DFT results

r²SCAN + one-dimensional multiphonon theory with HSE06 coupling run on monoclinic ZrO2 in P21/c, carbon replacing oxygen, 4-fold Zr-coordinated O site, mean distance 2.21 Å, total magnetic moment 1 μB for q = +1 and 0 μB for q = 0, metastable configuration for q = +1 (remark: one charge is never the lowest (negative U); other routes probably dominate; depends on where the coupling is taken; such values missed their lab check badly, and real capture can be far faster) finished: direct multiphonon-emission cross section for conduction-band electron capture at 300 K, q = +1 = 1.3e-15 cm²
DD-r²SCAN run on beta-Ga2O3 in C2/m, vanadium (V, which isn't a vacancy) on Ga's site, in its lowest form at each charge (remark: its two charges lie on unlike sites or axes; not checked against measurements) finished: double donor level (2+/1+) above E_v = 2.11 eV, dε(+2/+1)/dP, referenced to the VBM = -16 meV/GPa, shift per unit pressure of the (+2/+1) trap depth measured from the conduction band edge, E_C − E_T = 61 meV/GPa
PW6B95-D3(BJ)//ωB97X-D3(BJ) run on the reactant complex of the gas-phase abstraction Ti(CH3)Cl3 + OH → Ti(CH2)Cl3 + H2O, doublet (remark: not checked against measurements) finished: relative enthalpy at 298 K (vs. separated reactants) = -95.8 kJ mol⁻¹
RPBE//rev-vdW-DF2 run on reaction Rh(EtCp)(chd)* → Rh(cyclo[CH2CHCHCHCHCH])(EtCp)* + H* on Rh(211) precovered with 11.2 H per nm², 1.78 nm² cell, chd: 1,3-cyclohexadiene (remark: the barrier may be far too high, as the path may not begin at the reactant's lowest pose; only an estimate, as no saddle converged; further bonds break past the saddle; the reactant is unbound in this method, so this means little) finished: forward activation barrier from the adsorbed reactant = 1.10 eV